First-principles data

1. Ba3Mn2Fe2O8 (P1): r2SCAN meta-GGA cell volume per atom 17.2 Å^3/atom
2. RbNaSeO3 (P63mc): DFT (PBE) cell volume per atom 18.0 Å^3/atom
3. K2Ba2OTe2 (I4/mmm): r2SCAN+rVV10 cell volume per atom 33.4 Å^3/atom
4. LiCa2Ir (Fm-3m): r2SCAN meta-GGA cell volume per atom 21.8 Å^3/atom